Computed values

LAK on r²SCAN geometries gives an O atom (of a hydroxyl; neighbours Zn at 1.97 Å (which has 4 O), In at 2.22 Å (5 O), In at 2.46 Å (3 O); H at 0.975 Å; 0.97 Å from the defect) at interstitial H (charge -1; as a hydroxyl; nearest metals Zn at 2.5 Å, In at 2.5 Å, In at 2.6 Å, Zn at 2.6 Å and In at 3.6 Å) in a-InGaZnO$_4$ (low density, 5.24 g/cc) (remark: such values missed their lab check; a learned potential made the glass; metals trap two of the electrons, and in HSE06 such forms are almost never as stable as charge +1; includes a lasting rearrangement of the glass) a quadrupole coupling C_Q of ¹⁷O of -5.38 MHz and a field-gradient asymmetry η of 0.69.
LAK on r²SCAN geometries gives an O atom (bonded to 1 In, 1 Ga and 1 Zn at 1.84 to 2.32 Å) in amorphous InGaZnO_x (In/Ga/Zn molar ratio 3/1/2) (defect-free, melt-quenched sample 4) (remark: such values missed their lab check; a learned potential made the glass) a quadrupole coupling C_Q of ¹⁷O of -3.31 MHz.